Formula  System  Functional  Remark  Solute segregation energy to the lowest-energy site from a substitutional site in bulk Cu (negative if bound) [eV]
Ru-doped Σ19(331)[1-10] symmetric tilt GB of fcc Cu  A = 1.11 nm² per solute  GGA-PBEsol  the same calculation in r2SCAN missed its lab check  -0.12